Li₁₁Ti₅O₁₆ (space group P-1) was studied in r²SCAN (remark: the magnetic order is undecided), where its magnetic moment equals 0.03 μB/atom.
Ir₅Sn₄I₂ (space group P-3m1) was studied in r²SCAN (remark: the magnetic order is undecided), where its magnetic moment equals 0.11 μB/atom.
SrPbSeIF (space group P4/nmm) was studied in optB86b-vdW, where its magnetic moment equals 0.00 μB/atom.
Tl₂Mg₁₂Zn₁₂Te₁₃Se₁₃ (space group R3) was studied in HSEsol, where its magnetic moment equals 0.00 μB/atom.